r²SCAN+rVV10 gives orthorhombic RbLuCuTe3 (space group Cmcm) an ε_2 at 0.5 eV excluding the intraband (Drude) term of 16, an ε_2 at 0.75 eV excluding the intraband (Drude) term of 12, an ε_2 at 1 eV excluding the intraband (Drude) term of 3.7, an ε_2 at 1.25 eV excluding the intraband (Drude) term of 2.7, an ε_2 at 1.5 eV excluding the intraband (Drude) term of 1.8 and an ε_2 at 2 eV excluding the intraband (Drude) term of 1.1. r²SCAN+rVV10 gives monoclinic Ni2IrSe6 (space group C2/m) an ε_2 at 3 eV excluding the intraband (Drude) term of 9.1 and an ε_2 at 5 eV excluding the intraband (Drude) term of 4.5. r2SCAN predicts that Y2CuAl8 (space group P4/mmm) has an ε_2 at 3 eV excluding the intraband (Drude) term of 22 and an ε_2 at 5 eV excluding the intraband (Drude) term of 7.5. r2SCAN predicts that orthorhombic Nb5Te (space group Cmmm) has an ε_2 at 0.5 eV excluding the intraband (Drude) term of 82, an ε_2 at 0.75 eV excluding the intraband (Drude) term of 58, an ε_2 at 1 eV excluding the intraband (Drude) term of 51, an ε_2 at 1.25 eV excluding the intraband (Drude) term of 47, an ε_2 at 1.5 eV excluding the intraband (Drude) term of 41 and an ε_2 at 2 eV excluding the intraband (Drude) term of 27. r2SCAN predicts that monoclinic ordered TiTa0.5Nb0.5C2 (space group P2/m) has an ε_2 at 0.5 eV excluding the intraband (Drude) term of 16, an ε_2 at 0.75 eV excluding the intraband (Drude) term of 8.6, an ε_2 at 1 eV excluding the intraband (Drude) term of 7.0, an ε_2 at 1.25 eV excluding the intraband (Drude) term of 7.0, an ε_2 at 1.5 eV excluding the intraband (Drude) term of 7.6 and an ε_2 at 2 eV excluding the intraband (Drude) term of 7.3. r2SCAN gives orthorhombic TaGa3 (space group Imm2) an ε_2 at 0.5 eV excluding the intraband (Drude) term of 19, an ε_2 at 0.75 eV excluding the intraband (Drude) term of 24, an ε_2 at 1 eV excluding the intraband (Drude) term of 13, an ε_2 at 1.25 eV excluding the intraband (Drude) term of 16, an ε_2 at 1.5 eV excluding the intraband (Drude) term of 23 and an ε_2 at 2 eV excluding the intraband (Drude) term of 23. r2SCAN predicts that RhPt2Au (space group R-3m) has an ε_2 at 0.5 eV excluding the intraband (Drude) term of 100, an ε_2 at 0.75 eV excluding the intraband (Drude) term of 78, an ε_2 at 1 eV excluding the intraband (Drude) term of 57, an ε_2 at 1.25 eV excluding the intraband (Drude) term of 36, an ε_2 at 1.5 eV excluding the intraband (Drude) term of 31 and an ε_2 at 2 eV excluding the intraband (Drude) term of 22. r2SCAN predicts that orthorhombic Cu3Au3Zn2 (space group Immm) has an ε_2 at 3 eV excluding the intraband (Drude) term of 8.1 and an ε_2 at 5 eV excluding the intraband (Drude) term of 4.7.